Within rev-vdW-DF2, SnAsSe (Pnna) is found to have a formation energy of -0.17 eV/atom.